rev-vdW-DF2 gives H* on Si-terminated tetragonal WSi2(112) pre-covered with 9.6 CO nm⁻² (1.24 nm² of surface per periodic cell) (remark: the surface itself rearranges; the layer rearranges into a lower form than its reference; the search may have missed a lower arrangement of the layer; may include a further rebuilding of the surface; the layer is metastable) a shortest bond from adsorbate H to surface Si of 1.49 Å.